| crystal | symmetry | system | method | result |
|---|---|---|---|---|
| tetragonal SrNi2Si2N | #139 | - | hybrid DFT (HSE06) | density of states within about 0.4 eV of the Fermi level 0.255 states/eV per atom |
| triclinic HfNiZn11 intermetallic | #2 | neutral interstitial oxygen atom, supercell size: 26 atoms | PBEsol+U | density of states within about 0.4 eV of the Fermi level 0.296 states/eV per atom |
| YFe4Ni8 | C2/m | neutral Fe-on-Ni antisite (14-fold site), 26-atom cell | DFT (r2SCAN) | density of states within about 0.4 eV of the Fermi level 0.759 states/eV per atom; spin polarisation near the Fermi level -56.57 %; net spin moment of the cell 34.7 μB; largest spin moment on one atom 3.083 μB |
| Zr5Al4 | P63/mcm | - | hybrid DFT (HSE06) | density of states within about 0.4 eV of the Fermi level 0.586 states/eV per atom |
| triclinic Mo2NiAl9 intermetallic | #1 | neutral molybdenum-on-aluminum antisite defect (site 5 of 5), supercell size: 36 atoms | optB86b-vdW | density of states within about 0.4 eV of the Fermi level 0.488 states/eV per atom |
| cubic VW intermetallic | #221 | neutral interstitial boron atom, supercell size: 32 atoms | vdW-DF3-opt2 | density of states within about 0.4 eV of the Fermi level 0.799 states/eV per atom |
| rhombohedral Hf6ZrCN6 | #160 | neutral hafnium vacancy (site 3 of 6), supercell size: 42 atoms | DFT (PBEsol) | density of states within about 0.4 eV of the Fermi level 0.240 states/eV per atom |
| rhombohedral manganese cobalt silicide Mn3CoSi4 | #146 | zinc dopant on a cobalt site, 1 out of 4 | DFT (r2SCAN) | density of states within about 0.4 eV of the Fermi level 0.461 states/eV per atom; spin polarisation near the Fermi level -42.93 %; net spin moment of the cell 22 μB; largest spin moment on one atom 2.338 μB |